Calculated properties

| formula | symmetry | system | theory | remark | result |
|---|---|---|---|---|---|
| ordered Sc0.8Ga0.2N | I-4m2 | in the In4GaN5 lattice | DFT (PBEsol) | - | compression modulus 115 GPa |
| beta-InSe | - | strained +3.38% in shear between [11-20] and [1-100] | PET-MAD-S 1.6+D3(BJ) (machine-learned potential) | - | ΔE vs. the undeformed cell 2.345 meV per atom; shear stress 0.758 GPa |
| AsAt3 | R-3 | - | rev-vdW-DF2 | - | volume per atom 39.4 Å3/atom |
| Ag2CuIn9 | C2/m | - | DFT (PBEsol) | - | volume per atom 22.7 Å3/atom |
| Hf2Ta3N4 | P-3m1 | - | PET-OMat-S (machine-learned potential) | - | C44 80.42 GPa; polycrystalline Poisson's ratio ν (Hill average) 0.355; longitudinal wave velocity of the polycrystalline aggregate 5.133 km s⁻¹; transverse wave speed cT in a polycrystalline solid 2.433 km s⁻¹; Debye temperature (elastic) 354.9 K |
| 1T''-VTe2 | C2/m | - | v2-sregTM | - | DOS within ~0.2 eV of EF 0.544 states/eV per atom |
| Ga2NSb | P3m1 | at 15 GPa | HSEsol | - | calculated Eg 0.00 eV |
| ordered PbS0.25Te0.75 | R3m | - | MACE-MPA-0 (machine-learned potential) | - | enthalpy of formation -0.44 eV/atom |
| MoIrCu4 | F-43m | - | mBEEF | - | volume per atom 12.1 Å3/atom |
| SrCuO2 | Cmcm | +1% uniaxial strain along [010] | DFT-LDA | - | magnetization M 0.00 μB/atom |
| Mg2Hg2ZnTe5 | I-4m2 | - | HSE06 hybrid DFT | - | calculated Eg 1.37 eV |
| TiGeO4 | P-4m2 | - | SCAN | doubtful | hole effective mass (harmonic mean over directions) 1.163 mₑ |
| Bi4STe5 | Cm | +1.5% shear strain between [010] and [001] | rev-vdW-DF2 | - | effective mass of electrons 0.14 mₑ |
| In3Ga4AlN8 | Pm | - | evGW0@r2SCAN | - | calculated minimum direct band gap 1.769 eV; median optical transition energy E_med 7.805 eV |
| NaCuSe | P63/mmc | - | DFT (PBEsol) | - | C44 13.86 GPa; polycrystalline Poisson's ratio ν (Hill average) 0.276; longitudinal wave velocity of the polycrystalline aggregate 3.995 km s⁻¹; transverse wave speed cT in a polycrystalline solid 2.222 km s⁻¹; Debye temperature (elastic) 272.4 K |
| V3Mn4Si | R-3m | -1% axial strain in the [1-100] direction | PET-OMat-S (machine-learned potential) | - | volume per atom 11.6 Å3/atom |